{"compound": "Sr2Rh4CuSb3", "space_group": "P-4m2", "system": "neutral Sr vacancy, 30-atom cell", "method": "PBEsol", "remark": "doubtful: it relaxed to a cell whose proportions differ from the given one's by over 8%", "density of states within about 0.4 eV of the Fermi level [states/eV per atom]": 0.616}
{"compound": "C40 TiSi₂(112̄0) slab", "system": "slab thickness = 3.9 Å", "method": "HSE06", "density of states within about 0.2 eV of the Fermi level [states/eV per atom]": 0.473}
{"compound": "Li₄RuH₆", "space_group": "#167", "system": "V(Li)⁰ defect (8-fold site), 44-atom supercell, elemental reference states", "method": "MACE-MPA-0 (machine-learned potential)", "formation energy [eV]": 1.7}
{"compound": "CsCl-type LaTl", "space_group": "Pm-3m", "system": "(110) surface, 13.9 Å film", "method": "mBEEF", "density of states within about 0.2 eV of the Fermi level [states/eV per atom]": 0.907}